Calculated properties

We ran r2SCAN+rVV10 on (K,Ta)-substituted perovskite BaTiO$_{3}$ with 4 K_Ba and 4 Ta_Ti in a 8-f.u. cell (one quasi-random cell, stress-free, space group Cc) (remark: not checked against measurements) and found that its average length of the bonds to tantalum is 1.991 angstrom, its shortest Ta bond length is 1.941 angstrom, its effective coordination number (ECoN) of Ta is 6, its largest deviation of Ta from its ideal lattice site is 0.06 angstrom and its largest deviation of O from its ideal lattice site is 0.09 angstrom.